DFT results

crystal, space group, system, functional, remark, result
hexagonal La2O3, P-3m1, "N on O's site, net spin 0 μB at charge +1 and 1 μB at charge 0, in a metastable form at charge +1", HISS, one charge is never the lowest (negative U); a lower electronic state was found; such values missed their lab check, "energy released on relaxing charge state +1 from the equilibrium geometry of charge state 0 to its own 0.82 eV; Huang-Rhys parameter for charge state +1, from the relaxed geometry of charge state 0 27; effective vibrational quantum ħΩ at charge +1 along the generalized coordinate Q between charge states +1 and 0 23 meV; energy released on relaxing charge state 0 from the equilibrium geometry of charge state +1 to its own 0.91 eV; Huang-Rhys parameter for charge state 0, from the relaxed geometry of charge state +1 30; effective vibrational quantum ħΩ at charge 0 along the generalized coordinate Q between charge states +1 and 0 24 meV"
diamond cubic Si, Fd-3m, "S on Si's site next to Te on Si's site, net spin 1 μB at charge +1 and 0 μB at charge 0", DD-r2SCAN, depends on the cell's size; such values missed their lab check, "energy released on relaxing charge state +1 from the equilibrium geometry of charge state 0 to its own 0.01 eV; Huang-Rhys parameter for charge state +1, from the relaxed geometry of charge state 0 0.60; effective vibrational quantum ħΩ at charge +1 along the generalized coordinate Q between charge states +1 and 0 20 meV; energy released on relaxing charge state 0 from the equilibrium geometry of charge state +1 to its own 0.01 eV; Huang-Rhys parameter for charge state 0, from the relaxed geometry of charge state +1 0.57; effective vibrational quantum ħΩ at charge 0 along the generalized coordinate Q between charge states +1 and 0 19 meV"
sapphire (Al2O3), -, "technetium dopant on an aluminum site, spin state with total moment 2 μB for defect charge 0 and 1 μB for defect charge -1", DD-r2SCAN, such values missed their lab check, "energy released on relaxing charge state 0 from the equilibrium geometry of charge state -1 to its own 1.14 eV; Huang-Rhys parameter for charge state 0, from the relaxed geometry of charge state -1 13; effective vibrational quantum ħΩ at charge 0 along the generalized coordinate Q between charge states 0 and -1 78 meV; energy released on relaxing charge state -1 from the equilibrium geometry of charge state 0 to its own 1.14 eV; Huang-Rhys parameter for charge state -1, from the relaxed geometry of charge state 0 13; effective vibrational quantum ħΩ at charge -1 along the generalized coordinate Q between charge states 0 and -1 76 meV"
monoclinic HfO2, P21/c, "interstitial Fe, net spin 4 μB at charge +2 and 3 μB at charge +1", hybrid DFT (HSE06), such values missed their lab check, "energy released on relaxing charge state +2 from the equilibrium geometry of charge state +1 to its own 0.95 eV; Huang-Rhys parameter for charge state +2, from the relaxed geometry of charge state +1 22; effective vibrational quantum ħΩ at charge +2 along the generalized coordinate Q between charge states +2 and +1 36 meV; energy released on relaxing charge state +1 from the equilibrium geometry of charge state +2 to its own 0.92 eV; Huang-Rhys parameter for charge state +1, from the relaxed geometry of charge state +2 22; effective vibrational quantum ħΩ at charge +1 along the generalized coordinate Q between charge states +2 and +1 35 meV"